First-principles data

[rev-vdW-DF2] surface-bound Ni(CH3NC(CH3)NCH2) on NiAl (100), Al-terminated: Ni-N bond length of the adsorbed species = 2.19 Å
[r2SCAN on r2SCAN+rVV10 geometries] Ge(100)-(2×1) with one OH and one H coadsorbed on each dimer in a non-alternating arrangement along the row, F atom (bonded to Ge of the surface; F-surface Ge 1.80 Å) of reacted ClF3 (split into ClF (with no bond to the surface) and 2 × F (on Ge)), adsorbed at a surface density of 0.78 × 10¹⁴ per cm² (remark: other products may be lower): ground-state Bader charge of F = -0.70 e, final-state Bader charge of F, including the core-hole charge = -0.03 e, screening electrons gained by the adsorbate with the core hole (Bader count, which overstates charge transfer) = 0.26
[TASK on r2SCAN+rVV10 geometries] t-KNbO3(001) (space group P4mm) between TiN(001) electrodes in short circuit, 16 cation planes thick, ending in NbO2 below and KO above, rock-salt TiN strained to fit the film, started as one domain, polarized toward the top interface, polarity named as it started (remark: the same calculation in HSE06 missed its lab check; the electrode is strained by up to 6.0%; the film split into two opposed domains, so its polarization and field are only means; carriers spilled into the film in r2SCAN+rVV10, so barriers and fields reflect a pinned band edge, not the interface; rough, as the potential in the film isn't linear): electron barrier Φe at the interface with negative bound polarization charge = -0.29 eV, EC − EF at the interface that the polarisation points towards = -0.59 eV, p-type Schottky barrier with polarisation pointing away from the interface = 2.67 eV, hole injection barrier at the electrode to which the polarization points = 2.98 eV
[r2SCAN ΔSCF on r2SCAN+rVV10 geometries] bare, unpassivated (10-10) GaN, S atom (in F3S; bonded to 3 F, and to N of the surface) of reacted SF6 (split into F3S (on N), F (on N) and 2 × F (on Ga)), adsorbed at a surface density of 1.01 × 10¹⁴ per cm² (remark: not checked against measurements; other products may be lower): initial-state component of the S 2p3/2 binding energy shift with respect to S coordinated by 6 F atoms in gaseous SF6 = -4.20 eV
[DD-RSH-CAM] rock-salt PbSe [Fm-3m], interstitial As: shortest As–Se bond length, q = +3 = 2.50 Å, shortest As–Se bond length, q = +1 = 2.54 Å, shortest As–Se bond length, q = -1 = 2.32 Å
[HSE06] magnesium monoxide [Fm-3m], Rh substitutional on Mg, lowest-energy structure taken separately for each charge (remark: not checked against measurements): (0/+) charge transition level above the VBM = 3.73 eV, ∂(ε(+1/0) − E_VBM)/∂P = 19 meV/GPa, pressure dependence of the (+1/0) level depth below EC, d(EC − ET)/dP = 46 meV/GPa
[r2SCAN+rVV10] initially bare rutile TiO2(110), after replacing 7.8 O per nm² by S, reaction O(surface) + H2S(g) → S(surface) + H2O(g), 1.15 nm² cell (remark: not checked against measurements; sensitive to the slab's thickness): average ΔE of reaction over the coverage range from zero to the present coverage = 0.66 eV, interval-averaged reaction energy (coverage from 5.2/nm² to the current coverage) = 0.68 eV
[collision-limit rate theory on ωB97M-V//ωB97X-D3(BJ)] protonolysis reaction TaH3I2(g) + H2(g) → TaH4I(g) + HI(g) (remark: this method missed its lab check on rates; no saddle was found, and the real rate may be far lower): log10 of an upper limit on the rate constant (cm³ molecule⁻¹ s⁻¹) at 100 °C in the high-pressure limit = -32.1, log10 of an upper limit on the rate constant (cm³ molecule⁻¹ s⁻¹) at 200 °C in the high-pressure limit = -27.0, log10 of an upper limit on the rate constant (cm³ molecule⁻¹ s⁻¹) at 300 °C in the high-pressure limit = -23.6, log10 of an upper limit on the rate constant (cm³ molecule⁻¹ s⁻¹) at 400 °C in the high-pressure limit = -21.3
[HSE06 on r2SCAN geometries] amorphous Ga-Zn-O with Ga:Zn = 1:5, O atom (neighbours Ga at 1.91 Å (which has 4 O), Zn at 1.96 Å (4 O), Zn at 1.98 Å (3 O), Zn at 1.98 Å (3 O); 2.64 Å from the defect) at an O vacancy holding one H (charge +1; as H on metal; the missing O was bonded to 5 Zn; nearest metals Zn at 2.1 Å, Zn at 2.1 Å, Zn at 2.4 Å, Zn at 2.4 Å and Zn at 2.8 Å) (remark: such values missed their lab check; a learned potential made the glass; the sign means little, as η is near 1): ¹⁷O C_Q = -2.64 MHz, electric field gradient asymmetry parameter = 0.90
[r2SCAN on HSE06 geometries] hexagonal lanthanum sesquioxide, Ge substitutional on La, charge 0, spin 1/2, about C3v symmetry, nucleus: La with 7 O at 2.35 to 2.67 Å, 3.48 Å from the atom with the most spin, mean of 3 alike (remark: this charge is never the stable one; the isotropic part lacks core polarization): isotropic part of the ¹³⁹La hyperfine tensor = 16.1 MHz, ¹³⁹La dipolar hyperfine term A_dip (A∥ = A_iso + 2A_dip) = 0.71 MHz
[r2SCAN] O-site-doped In2O3 (Ia-3) with [I]/([I] + [O]) = 2.08% (9.5×10²⁰ cm⁻³), periodically repeated neutral dopants, lattice constants fixed at the undoped r2SCAN values, no SOC (remark: the same calculation in HSE06 missed its lab check): absorption-edge blueshift of the pristine host in the rigid-band approximation (RBA) at equivalent electron doping = 1.221 eV, optical effective mass for the same electron doping modeled by a rigid Fermi-level shift in the undoped host = 0.389 m0, unscreened Drude plasma frequency of the pure host with equivalent rigid-band electron doping = 1.84 eV
[PBEsol] diffusion of the pair of substitutional Cl and a vacancy on Si sites along the Σ11 (113)[1-10] symmetric tilt grain boundary in fluorite NiSi2 (remark: not checked against measurements): E_seg relative to the same defect in bulk NiSi2 (negative = bound) = -1.07 eV
[r2SCAN+rVV10] Sc,W-codoped polar orthorhombic HfO2 (Pca2₁) with 6.25% Sc and 3.12% W on the cation sites, fully relaxed, one Hf29Sc2WO64 SQS, uniform switching through the tetragonal P4_2/nmc structure (remark: this method missed its lab check; real films switch at far lower fields): intrinsic Ec from the steepest slope of the path (forward) = 16.8 MV/cm, intrinsic Ec from the steepest slope of the path (backward) = 17.4 MV/cm
[rev-vdW-DF2] substitutional Pd at a lattice site 0.7 Å below the stepped Rh(211) surface (remark: this method missed its lab check on pure metals): E_f(Pd_Rh) with respect to solid Pd and Rh = -0.10 eV, E_seg (vs. equivalent site 4.5 Å deep, negative when this site is preferred) = -0.40 eV
[ωB97X-D3(BJ)] the gas-phase abstraction Al(CH3CH(CH3)O)(CH3)2 + Br → Al(CH3CH(CH2)O)(CH3)2 + HBr: Hirshfeld charge of Al in the first product = 0.60 e, r_Br–H (new bond in product 2) = 1.42 Å, BO_Mayer(Br–H) of the new bond in product 2 = 0.99, Br Hirshfeld charge (product 2) = -0.10 e
[RPBE] V_O centre in the near-interface region of the SiO2/4H-SiC(11-20) system, 3.2 Å into the amorphous SiO2 from interface 1, total charge 0, reaction: Si-Si + H2 → Si-H + H-Si (remark: one path at one site in one model; may include a change elsewhere in the stack; not checked against measurements): Ea (forward) = 2.61 eV, reverse activation energy = 2.35 eV, energy change of the reaction (products minus reactants) = 0.26 eV
[r2SCAN+rVV10] 5.9 HF nm⁻² on initially bare Si(111) with the (2×2) adatom–rest-atom reconstruction, in-plane supercell area: 1.53 nm2 (remark: a rebuilt layer, which a real surface needn't reach; from a provisional projection): ICOHP_avg,before of retained Si–Si back bonds for surface Si that ends up bonded to 1 added H = -5.18 eV, avg. ICOHP (Si–Si back bonds, intact), after modification, surface Si bound to 1 added H = -5.56 eV
[r2SCAN] Ga at the (11-21)[1-100] symmetric tilt grain boundary of hcp Ru, areal solute density 1/0.84 nm⁻² (remark: not checked against measurements; the host has moments that may be an artifact): FS segregation energy with the solute staying at the site exposed by cleavage, substitutional site in bulk Ru as zero (negative = bound) = -2.00 eV
[r2SCAN+rVV10] (100)-oriented LiF surface, ligand transfer F* + SiF3Cl → Cl* + SiF4, which hands Cl to a top Li atom (originally bonded to 5 F), in-plane supercell area: 1.18 nm2: equilibrium length of the newly formed Cl-Li bond in the optimized product structure = 2.37 Å
[r2SCAN] a-In–Ga–Zn–O with cation ratio In:Ga:Zn = 3:2:1, O atom (bonded to 3 In and 1 Zn; 3.17 Å from the defect) at an O vacancy (charge +2; the missing O was bonded to 2 In and 1 Ga; nearest metals Ga at 2.1 Å, In at 2.4 Å, In at 2.4 Å, In at 3.5 Å and Ga at 3.7 Å) (remark: such values missed their lab check; a learned potential made the glass): ¹⁷O C_Q = -3.54 MHz, electric field gradient asymmetry parameter = 0.69
[r2SCAN] gold [Fm-3m], substitutional Si dopant (remark: not checked against measurements): solution energy of Si relative to bulk Si = 0.97 eV
[transition-state theory on rev-vdW-DF2//r2SCAN+rVV10] fluorinated In2O3(111) surface of the bixbyite phase at a F coverage of 3.4 nm⁻², ligand transfer F* + SnCl4 → Cl* + SnFCl3, which hands Cl to a top In atom (originally bonded to 3 O and 3 F), in-plane supercell area: 1.78 nm2 (remark: r2SCAN+rVV10 missed its lab check on barriers; a higher saddle may lie on the way; the barrier may be largely the molecule's release from another site; the products lie above the transition state; the reagent may bind far more strongly at the surface's O): log10 k (k in s⁻¹) at 150 °C, starting from the adsorbed state = -1.6, log10 k (k in s⁻¹) at 250 °C, starting from the adsorbed state = 1.3, log10 k (k in s⁻¹) at 350 °C, starting from the adsorbed state = 3.3
[LAK on r2SCAN geometries] amorphous In-Zn-O with In:Zn = 1:5, In atom (bonded to 4 O and 2 H; to 5 O without the defect; 1.83 Å from the defect) at an O vacancy holding two H (charge 0; as two H on metals; the missing O was bonded to 2 In and 2 Zn; nearest metals Zn at 2.1 Å, Zn at 2.1 Å, In at 2.2 Å, In at 2.8 Å and Zn at 3.2 Å) (remark: such values missed their lab check, which had only other elements; a learned potential made the glass): C_Q(¹¹⁵In) = 302 MHz
[r2SCAN] amorphous Ga-Zn-O with Ga:Zn = 5:1, O atom (of a hydroxyl; neighbours Ga at 1.83 Å (which has 4 O), Ga at 1.92 Å (3 O); H at 1.054 Å; 1.05 Å from the defect) at interstitial H (charge -1; as a hydroxyl; nearest metals Ga at 2.3 Å, Ga at 2.4 Å, Ga at 2.6 Å, Ga at 2.7 Å and Zn at 3.1 Å) (remark: such values missed their lab check; a learned potential made the glass; metals trap two of the electrons): ¹⁷O C_Q = 5.96 MHz, electric field gradient asymmetry parameter = 0.46
[r2SCAN+rVV10//rev-vdW-DF2] reaction Pt(CH3)3(Cp)* → Pt(CH3)2(Cp)* + CH3* on Si-terminated PtSi(011) (axes b < a < c) precovered with 3.8 N(CH3)2 per nm², periodic surface cell of 1.58 square nanometres (remark: the same calculation in rev-vdW-DF2 missed its lab check on clean surfaces' barriers; it binds differently on the clean surface): TS energy shift, covered minus clean surface, gas-referenced = 0.95 eV
[ωB97X-D3(BJ)] gaseous ScEt3⁻, doublet, rearranged, anion of: triethylscandium: zero-point energy EZP = 5.112 eV
[rev-vdW-DF2] O2 on Si-terminated Mo3Si(110) with 17.0 O atoms per nm² preadsorbed, periodic surface cell of 1.35 square nanometres (remark: the surface itself rearranges; the layer rearranges into a lower form than its reference; an adsorbed state may be short-lived; it may split as it lands; the layer has a lower arrangement that the search missed; the search may have missed a lower arrangement of the layer; may include a further rebuilding of the surface): shortest interfacial O–Si bond, adsorbate O to surface Si = 1.64 Å, O-O bond length of the adsorbed species = 1.58 Å
[r2SCAN] ZnTe [F-43m], Cl on Te's site, net spin 1 μB at charge 0 and 0 μB at charge -1 (remark: one charge is never the lowest (negative U); such values missed their lab check): reorganization energy in charge state 0, from the optimized geometry of charge state -1 = 0.50 eV
[ωB97X-D3(BJ)] the gas-phase ligand exchange Rh(MeCp)(chd) + AlCl3 → Rh(chd)Cl + Al(MeCp)Cl2, chd: 1,3-cyclohexadiene: length of the first reactant's rhodium–carbon bond undergoing reaction = 2.20 Å, Mayer bond index for the Rh-C bond that reacts in the first reactant = 1.85, q(Rh) (Hirshfeld, reactant 1) = 0.33 e, bond distance d(Al–Cl) (reactant 2, reacting bond) = 2.07 Å, Mayer bond order of the second reactant's reacting aluminum–chlorine bond = 1.27, Hirshfeld (stockholder) charge of aluminum in the second reactant = 0.54 e
[ωB97M-V/SMD//B3LYP-D4] SiGe etching by aqueous HF2⁻ plus NH4⁺ (cluster Si(GeH3)2(OH)-GeH3, Si-Ge bond broken), 3 additional explicit water molecules, 1 M preassociated etchant, associative pathway (remark: this method missed its lab check; no saddle was found, so a constrained structure stands in for it): ΔE_elec of the Si–Ge bond-breaking transition state TS2 vs. separated reactants = 3.2 kJ mol⁻¹
[PBEsol on HSE06 geometries] alpha-aluminum(III) oxide [R-3c], defect pair of a Ga substitutional on Al and a F substitutional on O, charge 0, spin 1/2, about C1 symmetry, nucleus: F with 3 Al at 1.80 to 2.10 Å, part of the defect, 2.29 Å from the atom with the most spin (remark: this charge is never the stable one; in a test radical the isotropic part was over 25% off the all-electron value): isotropic ¹⁹F hyperfine coupling constant = 1255 MHz, ¹⁹F dipolar hyperfine coupling T (A∥ = A_iso + 2T) = 96.9 MHz
[rev-vdW-DF2//r2SCAN+rVV10] amorphous Ta2O5 surface with an OH density of 4.7 nm⁻², reaction O-AlMe(OiPr)* + H2O → O-Al(OH)(OiPr)* + CH4 (co-reactant's ligand exchange; following O-H* + AlMe2(OiPr) → O-AlMe(OiPr)* + CH4; the grafted Al is bonded to one O and one OH of the surface), 1.27 nm² simulation cell (remark: r2SCAN+rVV10 missed its lab check on barriers; one patch of a glass that a learned potential made): Ea (relative to the adsorbed state) = 0.96 eV, TS energy vs. separated reactants = 0.26 eV, reverse activation energy from an intermediate = 1.82 eV